First-principles data

Compound	Space group	Theory	Calculated electronic band gap [eV]	expt.
Cr6 O1	P-31m, no. 162	LDA	0.00	-
Ba1 Ca1 La1 Nb1 O6	I-4, no. 82	HSE06	5.01	-
YZn2Ge	P4/mmm	HSE06	0.00	-
Cd2 S3 Zn1	P6_3mc, no. 186	GW (G₀W₀@r2SCAN)	2.49	-
rhombohedral potassium iodate	-	DD-RSH-CAM	5.29	KIO3 (P1): optical gap = 4.02 eV (single crystal, 298 K, optical absorption edge)
Cl4 In1 Na1 Rb2	P2/m, no. 10	HSE06	3.83	-
Hf1 Ru2 Si1	Fm-3m, no. 225	HSE06	0.86	-
B1 C1 Ga2 Ti6	Fm-3m, no. 225	PBEsol	0.00	-
B2 Bi2 Ca1 S8 Sr1	Cm, no. 8	mBJ	2.78	-
As1 Hf2 Zr2	P-3m1, no. 164	HSEsol	0.00	-
Ag2ScInS4	I-4	HSE06	2.61	-
Se1 Te1 Zn2	R3m, no. 160	TASK	1.88	ZnSe0.5Te0.5 (alloy, F-43m): band gap = 2.12 eV